{"formula": "MnFe6Ge6", "sg": "P6/mmm", "case": "gallium atom occupying a germanium lattice site (GaGe) (site 1 of 3), 16.7% Ga", "xc": "hybrid DFT (HSE06)", "density of states within about 0.4 eV of the Fermi energy [states/eV per atom]": 0.364, "spin polarisation near the Fermi level [%]": -12.32, "net μ_spin per cell [μ_B]": 19.51, "highest spin magnetic moment among all atomic sites [μ_B]": 4.266}
{"formula": "HgSe", "sg": "P42/mnm", "case": "Ag substituting for Hg, 1 in 16", "xc": "hybrid DFT (HSE06)", "computed energy gap between occupied and unoccupied states [eV]": 0.000}
{"formula": "D019 Ni3Sn", "case": "lutetium atom occupying a tin lattice site (LuSn), 1 in 6", "xc": "DFT (r2SCAN)", "length of lattice vector a [Å]": 5.274, "unit-cell edge length c [Å]": 4.209, "mean distance between the dopant and its 12 nearest neighbours [Å]": 2.682, "atomic volume change ΔΩ/Ω_0 [%]": 1.130}
{"formula": "Mg4NiAu2", "sg": "R-3m", "case": "(10-10) surface, 6.4 Å film", "xc": "DFT (r2SCAN)", "density of states within about 0.2 eV of the Fermi energy [states/eV per atom]": 0.432}
{"formula": "(001)-oriented AgNO3 surface", "sg": "P21212", "case": "10.2 Å film", "xc": "hybrid DFT (HSE06)", "computed band gap E_g [eV]": 4.1}
{"formula": "(010)-oriented InGa3PAs3 surface", "sg": "P1", "case": "6.0 Å film", "xc": "DFT (PBEsol)", "EA [eV]": 4.8}
{"formula": "Ti6Si2CN2", "sg": "C2", "xc": "DFT (PBEsol)", "ΔH_f [eV/atom]": -0.9}
{"formula": "RuAsSe", "sg": "P21/c", "case": "bromine atom occupying a selenium lattice site (BrSe), 1 in 12", "xc": "BEEF-vdW", "net μ_spin per cell [μ_B]": 1, "highest spin magnetic moment among all atomic sites [μ_B]": 0.314}